{"formula": "wurtzite AlN", "sg": "P63mc", "case": "Ru on Al's site, charge -1, spin 1, about C3v symmetry, nucleus: N with 4 Al at 1.86 to 1.89 Å, 4.8 Å from the atom with the most spin, mean of 6 alike", "xc": "PBEsol on HSE06 geometries", "remark": "the ground state is unsure", "isotropic ¹⁴N hyperfine coupling a [MHz]": 1.53, "axial ¹⁴N hyperfine coupling b (A∥ = a + 2b) [MHz]": 0.25, "quadrupole coupling eQVzz/h of ¹⁴N [MHz]": -0.38, "net spin on the atom (in its Voronoi cell) [electrons]": 0.008}
{"formula": "wurtzite GaN", "sg": "P63mc", "case": "In on Ga's site next to interstitial F, charge 0, spin 1/2, about C1 symmetry, nucleus: N with 3 Ga at 1.90 to 1.99 Å and 1 F at 2.19 Å, with the most spin", "xc": "DD-PBE0 on HSE06 geometries", "remark": "this charge is never the stable one", "isotropic ¹⁴N hyperfine coupling a [MHz]": 30.4, "axial ¹⁴N hyperfine coupling b (A∥ = a + 2b) [MHz]": 39.5, "quadrupole coupling eQVzz/h of ¹⁴N [MHz]": 4.10, "net spin on the atom (in its Voronoi cell) [electrons]": 0.827}
{"formula": "hexagonal BN", "case": "Be dopant on a B site paired with antisite B on the N sublattice (BeB–BN), at the measured lattice, charge 0, spin 1/2, about Cs symmetry, nucleus: N with 3 B at 1.45 Å, 3.3 Å from the atom with the most spin", "xc": "DD-PBE0 on HSE06 geometries", "isotropic ¹⁴N hyperfine coupling a [MHz]": 2.29, "axial ¹⁴N hyperfine coupling b (A∥ = a + 2b) [MHz]": 0.69, "quadrupole coupling eQVzz/h of ¹⁴N [MHz]": -0.06, "net spin on the atom (in its Voronoi cell) [electrons]": 0.013}
{"formula": "Si2N2O", "sg": "Cmc21, #36", "case": "Bi dopant on a Si site (BiSi), charge 0, spin 1/2, about C1 symmetry, nucleus: N with 2 Si at 1.69 to 1.70 Å and 1 Bi at 2.12 Å, 3.46 Å from the atom with the most spin", "xc": "DD-PBE0 on HSE06 geometries", "isotropic ¹⁴N hyperfine coupling a [MHz]": 23.2, "axial ¹⁴N hyperfine coupling b (A∥ = a + 2b) [MHz]": 3.71, "quadrupole coupling eQVzz/h of ¹⁴N [MHz]": -2.73, "net spin on the atom (in its Voronoi cell) [electrons]": 0.066}
{"formula": "beta-Si3N4", "sg": "P63/m", "case": "Ir on Si's site, charge 0, spin 1/2, about Cs symmetry, nucleus: N with 2 Si at 1.73 Å and 1 Ir at 2.03 Å, 2.03 Å from the atom with the most spin", "xc": "HSE06", "isotropic ¹⁴N hyperfine coupling a [MHz]": -0.19, "axial ¹⁴N hyperfine coupling b (A∥ = a + 2b) [MHz]": 2.73, "quadrupole coupling eQVzz/h of ¹⁴N [MHz]": -3.32, "field-gradient asymmetry η": 0.71, "net spin on the atom (in its Voronoi cell) [electrons]": 0.049, "net p spin on the atom (in its PAW sphere) [electrons]": 0.027}
{"formula": "MgO", "sg": "Fm-3m, #225", "case": "Ti dopant on a Mg site paired with a N dopant on an O site (TiMg–NO), charge 0, spin 1/2, about C4v symmetry, nucleus: N with 1 Ti at 1.89 Å and 5 Mg at 2.12 to 2.16 Å, part of the defect, 1.89 Å from the atom with the most spin", "xc": "PBEsol on HSE06 geometries", "isotropic ¹⁴N hyperfine coupling a [MHz]": -2.88, "axial ¹⁴N hyperfine coupling b (A∥ = a + 2b) [MHz]": 0.71, "quadrupole coupling eQVzz/h of ¹⁴N [MHz]": -1.01, "net spin on the atom (in its Voronoi cell) [electrons]": -0.028}
{"formula": "zinc-blende InP", "case": "O dopant on a P site paired with a N dopant on a P site (OP–NP), charge 0, spin 1/2, about Cs symmetry, nucleus: N with 4 In at 2.23 to 2.25 Å, part of the defect, 2.25 Å from the atom with the most spin", "xc": "PBEsol on HSE06 geometries", "isotropic ¹⁴N hyperfine coupling a [MHz]": 39.4, "axial ¹⁴N hyperfine coupling b (A∥ = a + 2b) [MHz]": 2.85, "quadrupole coupling eQVzz/h of ¹⁴N [MHz]": -0.26, "net spin on the atom (in its Voronoi cell) [electrons]": 0.082}